First-principles data

- hydrogen at an interstitial site near the junction of orthorhombic-phase Hf0.5Zr0.5O2(100) and amorphous Al2O3, interface 2, 0.2 Å deep in orthorhombic Hf0.5Zr0.5O2, binds 1 O when in charge state +1 and 1 Al when in charge state -1: HSE06 (remark: one site in one model) net spin moment, q = +1 0.00 μB, shortest bond distance from the H atom, to a neighbouring O, charge state +1 0.991 Å, intrinsic atomic orbital (IAO) partial charge of H in charge state +1 0.36 e
- TiN(111) slab with a full monolayer of NH at the lattice sites of the next N layer, band of the symmetric Mo-O stretch of O bonded to Mo (one mode per cell) at the reacting site after the step N-H* + MoO2Cl2 → N-MoO2Cl* + HCl, 0.9 nm² supercell: rev-vdW-DF2 (remark: not checked against measurements; an idealized termination; the product may have lower forms) surface-normal component of the infrared intensity per cell 18 km/mol
- aluminium nitride, Be_Al–H_i center, spin magnetic moments of 1 and 0 μB in charge states -1 and -2, respectively: HSE06 + one-dimensional multiphonon theory (remark: one charge is never the lowest (negative U); the pair isn't bound at some charges; such values missed their lab check badly, and real capture can be far faster) electron-capture cross section of the -1 charge state at room temperature, direct multiphonon process 3.7e-18 cm², electron-capture cross section of the -1 charge state at 150 K, direct multiphonon process 6.4e-19 cm², electron-capture cross section of the -1 charge state at 450 K, direct multiphonon process 1.1e-17 cm², electron capture coefficient C_n at room temperature by direct multiphonon capture, initial charge state -1 7.9e-11 cm³/s, local Arrhenius activation energy of the electron-capture cross-section σ_n at about 300 K, trap charge -1 before capture 0.07 eV
- gas-phase dissociative electron capture by TaCl4[MeC(NMe)2] yielding [MeC(NMe)2]⁻ and neutral TaCl4, Me-amd: N,N'-dimethylacetamidinato: r2SCAN-D4//ωB97X-D3(BJ) (remark: not checked against measurements) thermochemical threshold at 0 K 2.37 eV
- rupture of the Si–N bond of Si(OH)F2-NHSiH3 (a molecular model of silicon nitride) by the HF2⁻ anion together with the NH4⁺ cation in water, reactants plus 3 explicit H2O, preformed etchant complex conc. 1 M, associative mechanism: PBE0-D3(BJ)/SMD//B3LYP-D4 (remark: this method missed its lab check; the change with temperature is unreliable; ωB97M-V's Si-N barriers are far below those from measured etch rates) base-10 logarithm of the per-bond Eyring rate in s⁻¹ at 80 °C and a pre-associated etchant concentration of 1 mol L⁻¹ 6.3
- aluminium arsenide, Cr_Al, -1 charge state with 4 unpaired e⁻: r2SCAN off-center displacement of Cr 0.01 Å
- the reaction AlCl3* → AlCl2* + Cl* on Al-terminated Al3Ti(110) precovered with 3.6 CH3CH(CH3)O per nm², 1.4 nm² cell: RPBE//rev-vdW-DF2 (remark: the layer rearranges into a higher form than its reference, and a lower one may exist; no saddle was found on the path; the top lies below the separated reactants or products) apparent activation energy along the proposed path, relative to the reactant in the gas phase 0.08 eV, peak energy shift ΔE_peak vs. the clean surface (proposed path, gas-referenced energies) 1.05 eV
- N-terminated rock-salt TaN(111) / C11b MoSi2(110) junction, bottom-to-top order, 7:3 surface-cell match, maximum strain 2.6%, 19° twist between close-packed rows of successive crystals: PBEsol (remark: the same calculation in r2SCAN missed its lab check; an idealized interface; a layer is distorted or partly rebuilt; this functional has a lower form; counted to the lower form of the bare face) work of adhesion W_ad of the TaN (lower)/MoSi2 (upper) interface 1.21 J m-2
- gallium monoarsenide, Sn_Ga–V_As center, spin magnetic moments of 0 and 1 μB in charge states +2 and +1, respectively: DD-r2SCAN (remark: one charge is never the lowest (negative U); such values missed their lab check) relaxation energy in charge state +2, from the equilibrium geometry of charge state +1 0.35 eV, S_HR in charge state +2, from the geometry of charge state +1 30, accepting-mode phonon energy ħΩ for charge state +2, along the +2/+1 configuration coordinate 11 meV, relaxation energy in charge state +1, from the equilibrium geometry of charge state +2 0.48 eV, S_HR in charge state +1, from the geometry of charge state +2 36, accepting-mode phonon energy ħΩ for charge state +1, along the +2/+1 configuration coordinate 13 meV
- reaction of Si(OCH3)4 with HCOOH to form Si(OCH3)3(OCHO) and CH3OH in the gas phase: PW6B95-D3(BJ)//ωB97X-D3(BJ) (remark: the same calculation in ωB97M-V missed its lab check on activation energies) activation enthalpy ΔH‡ at 298 K for the singlet pathway from isolated reactants 30.1 kJ mol⁻¹
- the reaction HCOOH* → HCOO* + H* on Rh(111) precovered with 1.3 (Cp) per nm², 1.57 nm² cell: r2SCAN+rVV10//rev-vdW-DF2 (remark: the same calculation in rev-vdW-DF2 missed its lab check on clean surfaces' barriers; the slab's lower magnetic state isn't used; the clean surface's cell may differ in width) change in apparent activation energy relative to the clean surface, both measured from the gas phase -0.10 eV
- HCl-modified (0.7 nm⁻²) reconstructed a-SiO2 surface with OH, recoil ejection of HCl from the surface, HCl given 0.5007 eV along the outward surface normal as one unit, without covalent bonds to the substrate, Cl 0.22 Å beneath the top atom, 1.45 nm² cell, T = 0 K, one MD run: r2SCAN molecular dynamics (remark: a learned potential made the glass) kinetic energy of HCl along the surface normal at t = 31.3 fs 0.47 eV, kinetic energy of HCl along the surface normal at t = 64.3 fs 0.41 eV, kinetic energy of HCl along the surface normal at t = 100.3 fs 0.32 eV, kinetic energy of HCl along the surface normal at t = 142.3 fs 0.23 eV, kinetic energy of HCl along the surface normal at t = 191.8 fs 0.15 eV
- P-4m2 GaAlAs2 with 6.8×10²⁰ Zn atoms/cm³ occupying 6.25% of the Ga positions, long-range-ordered alloy, regularly spaced neutral dopants, constrained to the pristine r2SCAN cell, no SO coupling: LAK on r2SCAN geometries (remark: the same calculation in HSE06 missed its lab check) c-axis optical mass m*_opt (undoped host, rigid bands, same hole concentration) 0.498 m_0, rigid-band basal-plane (⊥ c) hole optical mass of the dopant-free host at the same carrier concentration 0.499 m_0
- hydroxylated monoclinic HfO2(001), with 7.6 bridging OH per nm², surface Hf atom (bonded to 6 O, and to N of the adsorbate; 1.0 Å below the adsorbate-free surface's top heavy atom) beside reacted HfCp(NMe2)3 (turned into C11H24HfN3 (with H from the slab, on Hf and O)), coverage 0.95 per nm²: PBEsol ΔSCF on r2SCAN+rVV10 geometries (remark: its lab check passed, but had no case like this; other products may be lower; less sure for a transition metal in a compound) hafnium 4f7/2 core-electron binding energy shift (ΔCEBE) from the same level in the substrate 0.17 eV
- a-Si3N4 with F and NH in a rearranged structure, after HF adsorption at 5.2 per nm², reaction HF(g) → HF(surface, split or whole), surface unit cell of 1.16 nm²: r2SCAN+rVV10 (remark: not checked against measurements; a rebuilt layer, which a real surface needn't reach; its edge-sharing tetrahedra may be unusually reactive; one patch of a glass that a learned potential made) ΔE_r averaged over coverage from 0 to this value -2.05 eV, mean energy of reaction for raising the coverage from 3.4 per nm² to this value -1.21 eV
- polar orthorhombic (Pca21) Hf0.5Zr0.5O2 with N on 3.12% of the anion sites and compensating vacancies on 1.56% of the O sites, (001) film, -2% biaxial strain, Hf16Zr16O61N2 SQS cell, single domain, axis 1 = long axis, axis 3 ∥ P (fluorite reference): LDA (remark: not checked against measurements) elastic tensor component C44 87 GPa, elastic tensor component C55 100 GPa, elastic tensor component C66 141 GPa
- Ta2C in P-3m1, Na migration by the vacancy mechanism, on Ta's site, paired with a vacancy of Ta: PBEsol on r2SCAN geometries (remark: not checked against measurements) binding energy of the solute–vacancy pair (positive values mean binding) 1.40 eV
- amorphous InGaZnO4 surface with OH at an areal density of 6.9 nm⁻², surface O atom (bonded to Ga, and to Hf of the adsorbate; 0.6 Å below the adsorbate-free surface's top heavy atom) beside the adsorbed product of the step O-H* + O-Hf(NMe2)3* → (O)2Hf(NMe2)2* + HNMe2 (earlier: Hf(NMe2)4 binds at O-H and loses NMe2 as HNMe2), coverage = 0.86/nm2: r2SCAN on r2SCAN+rVV10 geometries (remark: one small patch, and a learned potential made the glass; the surface is metastable, as it has a lower form; the product may have lower forms) ground-state QTAIM charge of O -1.25 e, Bader charge on O in the core-hole state, including the charge of the hole -0.74 e
- cubic Y2O3 in Ia-3, Al on Y's site next to N on O's site, charge 0, spin 1/2, on the Y site with 6 O at a mean 2.28 Å, about C1 symmetry, nucleus: Y with 5 O at 2.23 to 2.34 Å and 1 N at 2.46 Å, 2.46 Å from the atom with the most spin: DD-PBE0 on HSE06 geometries (remark: the isotropic part lacks core polarization) ⁸⁹Y isotropic hyperfine coupling constant 6.17 MHz, A_dip(⁸⁹Y) (A∥ = A_iso + 2A_dip) -0.28 MHz
- sapphire (aluminum(III) oxide), Y_Al–Zn_Al center, charge -1, atom: Zn with 6 O at 1.91 to 2.24 Å, part of the defect: PBEsol ΔSCF on r2SCAN geometries (remark: such values missed their lab check, which had only other elements) ΔE_B(Zn 2p) relative to Zn_Al (q = -1) 0.12 eV
- bare (10-10) facet of hexagonal wurtzite ZnO, I atom (in H2ISi; bonded to Si, and to Zn of the surface) of reacted SiH2I2 (split into H2ISi (on O and Zn) and I (on Zn)), coverage = 0.75/nm2: r2SCAN on r2SCAN+rVV10 geometries (remark: other products may be lower) ground-state QTAIM charge of I -0.49 e, Bader charge on I in the core-hole state, including the charge of the hole 0.12 e, extra electrons in the adsorbate's Bader volumes with the core hole relative to the ground state (overestimate of charge transfer) 0.26
- a free-standing (111) film of 6 cation layers cut from polar orthorhombic (Pca21) ZrO2, polar axis c, with 1 × (OH⁻ added on the positive face and H⁺ added on the negative face), doped with 2 Gd for Zr and 1 O vacancy per 46 Å² cell, dopants in the outermost cation layer at the polarization's negative face: r2SCAN+rVV10 (remark: not checked against measurements; includes a lasting rearrangement of the host; sensitive to the arrangement of H) change in vacuum-level offset upon doping (positive-polarization face minus negative-polarization face) 0.73 eV
- reaction SiH3CH3* → CH3* + SiH3* on Si-terminated MnP-type RhSi(011) (axes b < a < c) precovered with 20.2 Rh per nm², 1.58 nm² surface supercell: RPBE//rev-vdW-DF2 (remark: the path may rise further; only an estimate, as no saddle converged; further bonds break past the saddle) E_a of the reverse step, with the products adsorbed apart as the reference 1.49 eV, transition-state level on the energy profile, with the gas-phase reactant as zero -0.44 eV
- monoclinic ZrO2 in P21/c, Al on Zr's site next to N on O's site, charge +3, at a 3-fold site of O, C1 symmetry, local vibrational mode: the 2nd highest of 2, an asymmetric O-N-O stretch: HSE06 at r2SCAN's lattice (remark: its lab check passed, but had no case like this) harmonic mode frequency ω (72-site supercell, Brillouin zone sampled at one point) 1087 cm⁻¹